DFT results

| Formula | Space group | Functional | Result |
|---|---|---|---|
| Cr$_2$Ni$_3$Rh$_4$ | C2/m, no. 12 | r²SCAN | average Bader volume of Cr 9.7 Å^3; average Bader volume of Ni 11.2 Å^3; average Bader volume of Rh 15.2 Å^3 |
| RuIr$_3$Cu$_2$B$_3$ | Amm2, no. 38 | r²SCAN | average Bader volume of Ru 13.0 Å^3; average Bader volume of Ir 15.6 Å^3; average Bader volume of Cu 10.9 Å^3; average Bader volume of B 6.3 Å^3 |
| Ir$_2$HfIn | I4/mmm, no. 139 | r²SCAN | average Bader volume of Ir 20.6 Å^3; average Bader volume of Hf 12.0 Å^3; average Bader volume of In 14.2 Å^3 |
| Y$_2$Zr$_8$O$_{19}$ | P$\bar{4}$m2, no. 115 | r²SCAN | average Bader volume of Y 13.3 Å^3; average Bader volume of Zr 9.8 Å^3; average Bader volume of O 12.4 Å^3 |